DFT results

r²SCAN gives tetragonal Ca$_{4}$Au$_{5}$In (P4/mmm) an optical absorption per unit volume of a small spherical particle in water between 400 and 700 nm of 31 μm²/μm³ and an optical absorption per unit volume of a small spherical particle in water between 700 and 1350 nm of 4.3 μm²/μm³.

r²SCAN gives tetragonal LaNi$_{4}$Zn$_{8}$ (I4/mmm) an optical absorption per unit volume of a small spherical particle in water between 400 and 700 nm of 16 μm²/μm³ and an optical absorption per unit volume of a small spherical particle in water between 700 and 1350 nm of 5.5 μm²/μm³.

r²SCAN+rVV10 predicts that rhombohedral LaYSe$_{2}$ (R-3m) has an optical absorption per unit volume of a small spherical particle in water between 400 and 700 nm of 45 μm²/μm³ and an optical absorption per unit volume of a small spherical particle in water between 700 and 1350 nm of 11 μm²/μm³.

r²SCAN gives tetragonal vanadium diantimonide (I4/mcm) an optical absorption per unit volume of a small spherical particle in water between 400 and 700 nm of 7.7 μm²/μm³ and an optical absorption per unit volume of a small spherical particle in water between 700 and 1350 nm of 4.1 μm²/μm³.

r²SCAN predicts that tetragonal Mg$_{2}$Pd$_{3}$ (P4/mmm) has an optical absorption per unit volume of a small spherical particle in water between 400 and 700 nm of 25 μm²/μm³ and an optical absorption per unit volume of a small spherical particle in water between 700 and 1350 nm of 4.9 μm²/μm³.

r²SCAN gives orthorhombic La$_{2}$Zn$_{5}$Si (Cmcm) an optical absorption per unit volume of a small spherical particle in water between 400 and 700 nm of 14 μm²/μm³ and an optical absorption per unit volume of a small spherical particle in water between 700 and 1350 nm of 5.4 μm²/μm³.

r²SCAN gives rhombohedral Sr$_{3}$Rh$_{2}$Zn (R-3c) an optical absorption per unit volume of a small spherical particle in water between 400 and 700 nm of 22 μm²/μm³ and an optical absorption per unit volume of a small spherical particle in water between 700 and 1350 nm of 7.0 μm²/μm³.

r²SCAN gives orthorhombic Zr$_{5}$Ti (Amm2) an optical absorption per unit volume of a small spherical particle in water between 400 and 700 nm of 12 μm²/μm³ and an optical absorption per unit volume of a small spherical particle in water between 700 and 1350 nm of 3.6 μm²/μm³.

r²SCAN predicts that hexagonal titanium(II) selenide (P-6m2) has an optical absorption per unit volume of a small spherical particle in water between 400 and 700 nm of 15 μm²/μm³ and an optical absorption per unit volume of a small spherical particle in water between 700 and 1350 nm of 4.4 μm²/μm³.

r²SCAN predicts that Y2PdGe (Amm2) has an optical absorption per unit volume of a small spherical particle in water between 400 and 700 nm of 20 μm²/μm³ and an optical absorption per unit volume of a small spherical particle in water between 700 and 1350 nm of 6.1 μm²/μm³.

r²SCAN predicts that orthorhombic TaGe (Immm) has an optical absorption per unit volume of a small spherical particle in water between 400 and 700 nm of 12 μm²/μm³ and an optical absorption per unit volume of a small spherical particle in water between 700 and 1350 nm of 4.2 μm²/μm³.

r²SCAN gives cubic Sc$_{4}$RhZn (F-43m) an optical absorption per unit volume of a small spherical particle in water between 400 and 700 nm of 18 μm²/μm³ and an optical absorption per unit volume of a small spherical particle in water between 700 and 1350 nm of 5.2 μm²/μm³.